Calculated properties

the transition state of the gas-phase reaction HfCp2Cl2 + cyclo[OSiH2OSiH2] → Hf(OSiH2OSiH2Cl)Cp2Cl, singlet path; second reactant: a molecular model of a siloxane ring of two Si; surface modeled: silica by ωB97X-D3(BJ) => Si-Cl distance (forming bond) 2.21 Å, Si-Cl Mayer bond order (forming bond) 0.80
gaseous SiCl(OH)2, name: chlorodihydroxosilicon by ωB97X-D3(BJ) => Si-Cl distance 2.076 Å, Si-O distance (center to ligand) 1.636 Å, Cl-Si-O angle 111 degrees, O-Si-O angle 104 degrees
gaseous SiClI⁻, doublet, anion of: chloroiodosilylene by ωB97X-D3(BJ) => Si-Cl distance 2.193 Å, Si-I distance 2.601 Å, Cl-Si-I angle 98 degrees
intermediate in the aqueous cleavage of the Si-Cl bond of SiCl2(OH)-Cl by HF, 3 further explicit waters, etchant at 1 mol/L, associative path; at this point: adduct by B3LYP-D4/C-PCM => Si-Cl distance (bond to the leaving group) 2.284 Å, Si-F distance (new bond) 1.688 Å, angle between the new bond and the bond to the leaving group 178 degrees
transition structure for the gas-phase insertion reaction between SiH2Cl2 and SiCl2 to give SiH2ClSiCl3, singlet path by ωB97X-D3(BJ) => Si-Cl distance (breaking bond) 2.30 Å, Si-Cl Mayer bond order (breaking bond) 0.66, Si-Si distance (forming bond) 2.45 Å, Si-Si Mayer bond order (forming bond) 0.72, Si-Cl distance (forming bond) 2.28 Å, Si-Cl Mayer bond order (forming bond) 0.70
transition structure for the gas-phase conversion of SiCl3(CH2CH2CH3) and SiH(NH2)3 into SiHCl2(CH2CH2CH3) and SiCl(NH2)3, singlet path; second reactant: a molecular model of a hydride on nitride; surface modeled: silicon nitride by ωB97X-D3(BJ) => Si-Cl distance (breaking bond) 2.42 Å, Si-Cl Mayer bond order (breaking bond) 0.56, Si-H distance (breaking bond) 1.66 Å, Si-H Mayer bond order (breaking bond) 0.38, Si-H distance (forming bond) 1.55 Å, Si-H Mayer bond order (forming bond) 0.56
the third transition state in the aqueous cleavage of the Si-Cl bond of SiCl3-Cl by water, 3 further explicit waters, in pure water, associative path; at this point: Si-Cl breaks by B3LYP-D4/C-PCM => Si-Cl distance (bond to the leaving group) 2.499 Å, magnitude of the imaginary frequency 50 cm-1
transition structure for the gas-phase conversion of SiCl(CH3)3 and Si(NH2)4 into Si(CH3)3(NH2) and SiCl(NH2)3, singlet path, step 1 of 2; second reactant: a molecular model of an amino group; surface modeled: silicon nitride by ωB97X-D3(BJ) => Si-Cl distance (bond that the reaction forms) 3.19 Å, Si-Cl Mayer bond order (bond that the reaction forms) 0.09